r2SCAN+rVV10 predicts that Fe5Co2Ni (space group R3m) has a density of states within about 0.4 eV of the Fermi energy of 0.680 states/eV per atom, a near-EF spin polarization of -58.16 % and a maximum local spin moment of 3.010 Bohr magnetons.

WC gives YNiIn (space group P-62m) (remark: doubtful) a density of states within about 0.2 eV of the Fermi energy of 0.771 states/eV per atom.

HISS+SOC predicts that La2Fe2Al2C (010) (space group C2/m) (8.4 Å thick) (remark: doubtful: it includes the strain energy of another functional's geometry) has a specific surface energy of 1.65 J/m^2.

HSE06 gives a bismuth atom occupying a cadmium lattice site (Bi_Cd) in Ag2CdGeS4 (space group Pmn2_1) (substitution level 1/4) a unit cell dimension a of 7.974 angstrom, a b-axis lattice constant of 7.069 angstrom, a c of 6.726 angstrom, a ⟨dNN⟩ (dopant site, 4-fold coordination) of 2.824 angstrom and a ΔV/V (per-atom volumes) of 1.797 %.

HSE06 predicts that ordered Mg2.5Zn0.5Cu2 (space group P4/mmm) has a density of states within about 0.2 eV of the Fermi energy of 0.247 states/eV per atom.

PET-OMat-S (machine-learned potential) gives Ti4Hf2Ir4Co2AlGa3 (space group Fmm2) an E_f of -0.62 eV per atom.

r2SCAN+D3(BJ)-ATM gives an arsenic atom occupying a sulfur lattice site (As_S) in KScS2 (space group R-3m) (substitution level 1/14) a calculated maximum gap around the Fermi energy of 1.480 eV and a calculated energy of the lowest unoccupied state relative to the highest occupied state of 0.000 eV.

PBEsol predicts that a two-dimensional crystal of Hf3ZrS2Se6 has an ionisation energy of 5.60 eV.

PET-OMat-S (machine-learned potential) predicts that a nickel atom occupying a palladium lattice site (Ni_Pd) (4-fold site) in Sr2Pd3ZnSi4 (space group C222) (substitution level 1/9) has a ΔE_sub of 0.69 eV.

r2SCAN gives TiNi2ZnAl4 (space group C2/m) a density of states within about 0.4 eV of the Fermi energy of 0.404 states/eV per atom.

MS-PBEl predicts that Mg3S2Se (100) (space group Immm) (9.3 Å thick) has a calculated smallest valence-to-conduction band gap at the same k-point of 1.756 eV.

HSE06 gives a neutral Sn interstitial in Pb4Sn2S3Te3 (space group P3m1) (48-atom cell) a calculated energy of the lowest unoccupied state relative to the highest occupied state of 0.000 eV.

r2SCAN+SOC predicts that a hafnium atom occupying a tantalum lattice site (Hf_Ta) (site 2 of 4) in Ta4Nb4AsP7 (space group Cm) (substitution level 1/8) (remark: doubtful: it includes the strain energy of another functional's geometry) has a ΔE_sub of -0.35 eV.

PBEsol predicts that K2MnCl4Br2 (space group I4/mmm) has a unit cell dimension a of 6.914 angstrom, a c of 9.813 angstrom, a theoretical density of 3.078 g/cm³, a mean distance to the closest neighbouring atom of 2.560 angstrom and an avg. distance from K to its 12 NNs of 3.465 angstrom.

r2SCAN+rVV10 predicts that a neutral Hf vacancy (11-fold site) in Hf6NiTe2 (space group P31m) (27-atom cell, from the pure elements) (remark: doubtful: it includes the strain energy of another functional's geometry) has an E_f of 1.57 eV.

LDA gives a neutral I vacancy (site 2 of 2) in RbAuI4O12 (space group C2) (36-atom cell) a total spin moment ms of the cell of 1 Bohr magnetons and a maximum local spin moment of 0.352 Bohr magnetons.

PBEsol predicts that a lanthanum atom occupying a calcium lattice site (La_Ca) in Sr5Ca2 (space group C2/m) (substitution level 1/8) has a ΔE_sub of 0.63 eV.

LDA gives Cs2InBiI6 (space group R3) (remark: doubtful) an electron effective mass m* of 0.08 m_0.

PBEsol gives Mg4Au3In (space group R-3m) a density of states within about 0.4 eV of the Fermi energy of 0.290 states/eV per atom.

PBEsol gives VMo4Ir5 (space group P4/mmm) a calculated band gap Eg of 0.00 eV.

PBEsol gives a neutral germanium antisite on the palladium site (Ge_Pd) (site 1 of 5) in Pd12Ag3Ge (space group P4/mmm) (relative to the pure elements, supercell of 32 atoms) an E_f of -1.40 eV.

PBEsol predicts that Fe7Co (space group P-6m2) has a min. optical phonon freq. at Γ (imag. as negative) of 84.85 cm^-1.

PBEsol predicts that Ti2NbCo4Ag (space group P2/m) has a density of states within about 0.4 eV of the Fermi energy of 0.860 states/eV per atom, a near-EF spin polarization of 11.97 %, a maximum local spin moment of 0.629 Bohr magnetons and a ΔH_mix relative to Ti3Co4Ag (R-3m) and Nb3Co4Ag (R-3m) of -1.986 meV per atom.

r2SCAN gives a cadmium atom occupying an aluminum lattice site (Cd_Al) in yttrium monoaluminate (space group Pnma) (substitution level 1/8) a unit cell dimension a of 5.460 angstrom, a b-axis lattice constant of 7.444 angstrom, a c of 5.222 angstrom, a ⟨dNN⟩ (dopant site, 6-fold coordination) of 2.141 angstrom and a ΔV/V (per-atom volumes) of 4.266 %.